Computed values

crystal; system; theory; remark; electron affinity (EA) [eV]
tin telluride; 2D slab, uniaxially strained in-plane by -0.75%, normal to a shortest lattice vector; HSE06@PBE; doubtful: the k-points may have missed a band edge, or a crossing of bands; 3.2
ZnCdP2S6; sheet, +2% biaxial strain in its plane; PBEsol; -; 4.6
CaCdCl4; 2D slab, uniaxially strained in-plane by -3%, normal to a shortest lattice vector; HSE06; -; 3.5
W3S4Se2; 2D slab, uniaxial strain εxx = +1.5%, x ∥ shortest lattice vector; PBE; doubtful; 3.4
WSeTe; 2D slab, biaxially strained in plane by -1.2%; PBEsol+SOC; -; 3.6
ZrNBr; sheet; revPBE; -; 4.5
germanium selenide; 2D slab; HSE06@PBE; -; 3.2
GeBi2STe3; sheet; LDA; doubtful; 5.2
Zr4S5Se3; 2D slab; MS2; -; 5.2
GeYSbSe4; 2D slab, keeping the GeBiSbSe4 lattice; PBEsol; -; 4.7
GeBiSbTe4; 2D slab; PW91; doubtful; 5.0
Ge2SSe; 2D slab, biaxially strained in plane by -1%; HSE06@PBE; -; 3.1
MoO3; sheet, +1.5% biaxial strain in its plane; PBEsol; -; 6.7
tungsten disulfide; 2D slab, uniaxially strained in-plane by +2%, normal to a shortest lattice vector; HSE06@PBE; -; 3.6
As2Te3; sheet, +2.4% biaxial strain in its plane; r2SCAN; -; 4.5
platinum disulfide; 2D slab; HSEsol; -; 4.4